We ran transition-state theory on r2SCAN+rVV10 on butanethiol adsorbed on hydroxylated (0001) surface of wurtzite ZnO with 5.6 bridging OH groups per nm² (10 Pa gas pressure, 1.08 nm² cell) (remark: not checked against measurements; includes a rearrangement of the surface; the polar slab has an unscreened field) and found that its common logarithm of the fraction of sites occupied by the intact molecule at equilibrium at 250 °C, disregarding reactions is -4.7.

When a Cl atom (in Cl3Si; bonded to Si; one of 3 alike) of reacted SiCl4 (split into Cl3H2NSi (with NH2 from the slab, with no bond to the surface) and Cl (on Al)) on AlN(0001) with 75% NH₂ and 25% NH₃ on the top-layer Al sites (adsorbed at an areal density of 1.00/nm²) is calculated with r2SCAN ΔSCF on r2SCAN+rVV10 geometries (remark: not checked against measurements; the slab has an unscreened polarization field; other products may be lower), the E_B(Cl 2p3/2) − E_B(Cl 2p3/2, Cl bonded to Si in SiCl₄ gas) is -2.00 eV, the initial-state term of ΔE_B(Cl 2p3/2) relative to Cl attached to Si in SiCl₄ gas is -1.25 eV and the Cl 2p3/2 core-level shift minus its initial-state part, relative to Cl bonded to Si in gas-phase SiCl₄ is -0.75 eV.

We ran r2SCAN+rVV10 on Zn-Si codoped zincblende GaN with 4.17% and 4.17% of the cations replaced, respectively (zero stress, one Ga₄₄Zn₂Si₂N₄₈ special quasirandom structure (SQS)) and found that its cell volume per cation is 22.46 Å^3.

We ran LAK on r2SCAN geometries on an In atom (bonded to 4 O; to 5 O without the defect; 2.47 Å from the defect) at an O vacancy (charge +2; the missing O was bonded to 2 In and 1 Ga; nearest metals In at 2.5 Å, In at 2.6 Å, Ga at 2.9 Å, Ga at 3.1 Å and In at 3.5 Å) in a-In-Ga-O (cation ratio In:Ga = 3:1) (remark: such values missed their lab check, which had only other elements; a learned potential made the glass) and found that its C_Q (e²qQ/h) of ¹¹⁵In is -262 MHz.

When dissociative electron attachment to gas-phase SiOCl(OH) yielding Cl⁻ and SiO(OH) is calculated with B2GP-PLYP-D3(BJ)//ωB97X-D3(BJ) (remark: not checked against measurements), the E_th (thermochemical, 0 K) is 0.92 eV.

When one Cu adatom on strained Co(0001) (ε_xx = ε_yy = +1.5%) is calculated with RPBE (remark: not checked against measurements), the minimum activation energy for surface diffusion by hopping is 0.065 eV.

When an O atom (bonded to 2 In and 1 Zn at 1.95 to 2.14 Å) in amorphous phase of In-Ga-Zn-O with 5:1:6 cation stoichiometry (no defects, quench #2) is calculated with r2SCAN with semicore states (remark: such values missed their lab check; a learned potential made the glass), the nuclear quadrupole coupling constant C_Q of ¹⁷O is 4.71 MHz.

We ran HSE06 on an interstitial boron atom in zinc-blende Si₀.₅Ge₀.₅ (F4̄3m) (ordered alloy, total magnetic moment 0 μB for q = +1 and 1 μB for q = 0, metastable configuration for q = +1) (remark: one charge is never the lowest (negative U)) and found that its ΔQ (+1/0) is 3.41 amu^½ Å and its largest shift in atomic position between the relaxed +1 and 0 charge states is 0.37 Å.

We ran LAK + Boltzmann transport with a constant mean free path on LiAu₃Sn₄ (P6₃mc) (r2SCAN-optimized geometry) (remark: the same calculation in r2SCAN missed its lab check; so anisotropic that a polycrystal's value can lie far from the mean) and found that its ordinary Hall coefficient for B ∥ a and ω_cτ ≪ 1 at 295 K (R_H < 0 for electrons) is 0.993 ×10⁻¹⁰ m³/C, its low-field ordinary Hall coefficient R_H at 295 K for B ∥ c is 6.23 ×10⁻¹⁰ m³/C and its directional mean of the ordinary Hall coefficient for ω_cτ ≪ 1 at 295 K (R_H < 0 for electrons) is 2.74 ×10⁻¹⁰ m³/C.

When the loss of one F atom from adsorbed PFO to the Rh(211) surface, leaving PO* and F* is calculated with rev-vdW-DF2 (remark: not checked against measurements), the energy of reaction with all species adsorbed separately is -0.34 eV.

We ran r2SCAN+rVV10//rev-vdW-DF2 on an adlayer of MeCp on Si-terminated ZrSi2(021) (axes c < a < b) (surface cell area 1.53 nm²) (remark: not checked against measurements) and found that its E_form per adsorbate (mean, 4.6 nm⁻², reference states CH₄(g), H₂(g)) is 6.95 eV.

When the reaction CHOH* → HCO* + H* on Ru(10-15) is calculated with optB88-vdW//rev-vdW-DF2 (remark: the same calculation in rev-vdW-DF2 missed its lab check), the E_a from the adsorbed reactant is 0.67 eV.

We ran HSE06 on zirconium-site bismuth in monoclinic zirconia (remark: spin-orbit coupling matters here, and is left out; the host's gap may be too narrow; this method missed its lab check) and found that its (-1/+1) defect level above the top of the valence band is 2.00 eV and its (-1/+1) defect level below the bottom of the conduction band is 3.27 eV.

We ran rev-vdW-DF2 on an adlayer of Me-amd on Al-terminated θ-CuAl2(001) (1.83 nm² cell, Me-amd: N,N'-dimethylacetamidinate) (remark: not checked against measurements; the surface itself rearranges; a forced packing, past saturation) and found that its adlayer formation energy per adsorbate at 4.4 nm⁻², from CH₄(g), NH₃(g) and H₂(g) is 3.62 eV.

We ran PBEsol on monoclinic ZrO₂, space group P21/c, doped with yttrium (6.25% of cation sites) and containing 1.56% compensating oxygen vacancies (epitaxial constraint: polar phase (001), biaxial strain +2%, orientation of lowest energy for this phase, 1 SQS, Zr₃₀Y₂O₆₃) (remark: not checked against measurements) and found that its energy above the polar Pca2_1 film is -74.2 meV per formula unit.

We ran CCSD(T)//PBE0-D3(BJ) on the gas-phase reaction WOCl4 + H2O → WOCl3(OH) + HCl (remark: not checked against measurements; the barrier from the reactants' complex may be much higher) and found that its single-step enthalpy barrier at 298 K from separated reactants is 18.5 kJ/mol.

We ran RPBE on r2SCAN+rVV10 geometries on Pt adatom on a free-standing 1H-MoTe₂ monolayer with a V_Te2 column vacancy (top and bottom Te of the same column missing) (remark: not checked against measurements; a trap on the path costs more to leave; leaving the opening costs more) and found that its trans-sheet penetration energy barrier measured from the as-landed position is 0.62 eV.

We ran PBE0-D3(BJ)//ωB97X-D3(BJ) on the gas-phase EI fragmentation C₂H₃ + e⁻ → [CH₂C]⁺ + H + 2e⁻ (parent molecule: vinyl radical) (remark: not checked against measurements) and found that its E_th (thermochemical, 0 K) is 14.71 eV.

We ran r2SCAN+rVV10 on perovskite CaTiO₃ with 1 Y substituting for Ti and 1 H interstitial per 8 formula units (lowest-energy configuration found, zero stress, space group P1) (remark: not checked against measurements) and found that its O contribution to the valence band maximum is 0.88, its Y contribution to the valence band maximum is 0.06, its Ti contribution to the conduction band minimum is 0.93 and its O contribution to the conduction band minimum is 0.06.

When the O-site N dopant in low-density a-InGaZnO₄ (5.53 g/cc) (O site, original bond lengths 1.88 Å (Ga) and 1.96, 2.03, 2.12 Å (Zn)) is calculated with HSE06 (remark: a learned potential made the glass; not checked against measurements, and a related check on crystals missed; a single hole may be bound too weakly; one site in one model; includes a lasting rearrangement of the glass), the (0/+1) defect level below the bottom of the conduction band is 0.31 eV, the (-1/0) defect level below the bottom of the conduction band is 1.14 eV, the (0/+1) defect level above the top of the valence band is 2.06 eV and the (-1/0) defect level above the top of the valence band is 1.23 eV.

When the reaction Si(nBu)(OH)3 → Si(nBu)(OH)2* + OH* (Si(nBu)(OH)3 = butyltrihydroxysilane) on clean (110) facet of W (1.13 nm² supercell) is calculated with r2SCAN+rVV10 (remark: not checked against measurements), the ΔE_rxn (separated reactants → adsorbed products, surface annealed) is -2.78 eV.

We ran r2SCAN on Al on Ga's site with added H near the interface of amorphous Al2O3 on amorphous InGa3Zn2O8 (2.1 Å into the amorphous InGa3Zn2O8 from interface 1) (remark: one site in one model; not checked against measurements) and found that its E_b (positive if bound) vs. interstitial H 5.5 Å into amorphous InGa₃Zn₂O₈, E_F at the valence band maximum of amorphous InGa₃Zn₂O₈ is -0.10 eV, its E_B, positive when bound, relative to interstitial H 5.5 Å deep in amorphous InGa₃Zn₂O₈, E_F at the centre of the amorphous InGa₃Zn₂O₈ gap is -0.10 eV and its E_bind (> 0 if bound) relative to interstitial H 5.5 Å into amorphous InGa₃Zn₂O₈, E_F at CBM (a-InGa₃Zn₂O₈) is -0.10 eV.

We ran a mean-field microkinetic model on r2SCAN+rVV10//rev-vdW-DF2 (worse than guessing on published processes) on thermal ALD of CoSi on Co/Si-terminated CoSi(100) from Co(Me-amd)2, then SiCl4, then H2 (doses: 10 Pa for 2 s then 100 Pa for 10 s then 100 Pa for 10 s, with 5 s purges, Me-amd: N,N'-dimethylacetamidinate) (remark: this model missed its lab check; growth from the precursor alone may be false; the precursor already loosens a ligand as it lands; the model has no sink for the precursor's carbon, so any that stays limits growth; the precursor may be bound too weakly, as this method favours another spin; the slab's lower magnetic state isn't used; unlimited, CVD-like growth from an endless supply of gas, off the film's composition, with solid Si3N4 favoured) and found that its net GPC (Co, 200 °C) is 12 atoms/nm² and its net GPC (Si, 200 °C) is 0.18 atoms/nm².

When an ordered monolayer of the phosphonic acid C11H23O3P (R-PO(OH)2 → RPO3H* + ½ H2, R = undec-10-enyl) on clean Mo(110) single-crystal surface (areal density 3.58 nm⁻², 1-molecule supercell) is calculated with optB88-vdW on rev-vdW-DF2 geometries (remark: not checked against measurements; noisy by about 0.05 eV), the work function of the unfunctionalized surface is 4.85 eV.

We ran transition-state theory with Eckart tunneling on r2SCAN-D4//ωB97X-D3(BJ) on the gas-phase reaction HfCl4 + SiH(OSiH3)3 → HfHCl3 + SiCl(OSiH3)3 (second reactant: a molecular model of a hydride; surface modeled: silica) (remark: not checked against measurements; another of the model's groups binds in the highest saddle, which may lie too low) and found that its decadic logarithm of the reaction rate constant in cm³ per molecule per second at 100 °C in the high-pressure limit is -25.4, its decadic logarithm of the reaction rate constant in cm³ per molecule per second at 200 °C in the high-pressure limit is -23.4, its decadic logarithm of the reaction rate constant in cm³ per molecule per second at 300 °C in the high-pressure limit is -22.1 and its decadic logarithm of the reaction rate constant in cm³ per molecule per second at 400 °C in the high-pressure limit is -21.1.

When Li solute in cobalt disilicide (Fm3̄m) (rich conditions defined by equilibrium with the elemental solids or by vacancy formation energies falling to zero, other intermetallic or compound phases disregarded) is calculated with PBEsol on r2SCAN geometries (remark: not checked against measurements), the equilibrium interstitial diffusion activation energy Q in the Co-rich limit, measured from its lowest-energy site is 2.60 eV and the equilibrium interstitial diffusion activation energy Q in the Si-rich limit, measured from its lowest-energy site is 2.60 eV.

When a surface N atom (bonded to 3 H and Si; donating an H bond to Cl, donating 2 H bonds to N; level with the adsorbate-free surface's top heavy atom) beside reacted HCl (split into Cl (with no bond to the surface) and H (on N)) on NH₂/NH-terminated β-Si₃N₄(101̄0) with 4.5 NH₂ nm⁻² and 4.5 NH nm⁻² (adsorbed at an areal density of 0.76/nm²) is calculated with r2SCAN on r2SCAN+rVV10 geometries (remark: other products may be lower), the initial-state Bader charge of N (no core hole) is -1.61 e and the QTAIM charge of N in the presence of the core hole, including the hole's charge is -1.50 e.

We ran r2SCAN+rVV10 on polar orthorhombic (Pca21) HfO2 with Pb on 3.12% of the cation sites and compensating vacancies on 1.56% of the O sites (stress-free, one quasi-random Hf31PbO63 cell) and found that its average effective coordination number of Pb is 5.9, its mean interatomic distance from Pb to its bonded neighbors is 2.418 Å, its average effective coordination number of Hf is 6.7, its mean interatomic distance from Hf to its bonded neighbors is 2.129 Å, its average effective coordination number of O is 3.4 and its mean interatomic distance from O to its bonded neighbors is 2.130 Å.

When one magnesium atom on an unsupported 1T-HfS₂ monolayer with two sulfur vacancies, one on each side, at the closest possible distance is calculated with HSE06+rVV10 on r2SCAN+rVV10 geometries (remark: not checked against measurements), the trans-sheet penetration energy barrier measured from the as-landed position is 2.10 eV.

When the aqueous equilibrium [MnF3(H2O)3] + F⁻ ⇌ [MnF4(H2O)2]⁻ + H2O is calculated with ωB97M-V/SMD//B3LYP-D4 with no outer waters (remark: this method missed its lab check; the method's mean absolute error on like measurements is 8.1 log units), the decadic logarithm of the complexation constant at 25 °C is 15.0 and the standard Gibbs free energy of reaction at 25 °C is -85.9 kJ/mol.

We ran RPBE//rev-vdW-DF2 on acac adsorbed on Si-terminated NiSi2(111) (acac: acetylacetonate) (remark: the same calculation in rev-vdW-DF2 missed its lab check) and found that its ΔE_form with CH₄, H₂O and H₂ gases as the energy reference is 5.88 eV.

We ran RPBE//rev-vdW-DF2 on AlH(acac)(ads) on Ni(111) (acac: acetylacetonate) (remark: the same calculation in rev-vdW-DF2 missed its lab check) and found that its formation energy taking Al(s), CH₄(g), H₂O(g) and H₂(g) as the reference states is 3.83 eV.